surface reaction CH3CH(CH3)OH* → CH3CH(CH2)OH* + H* on the (0001) face of ruthenium at an initial methylcyclopentadienyl (MeCp) coverage of 1.9 nm⁻², periodic surface cell of 1.59 square nanometres by optB88-vdW//rev-vdW-DF2 (remark: the same calculation in rev-vdW-DF2 missed its lab check on clean surfaces' barriers; any barrier to entering the layer is left out) -> saddle-point energy with respect to the gaseous reactant -0.03 eV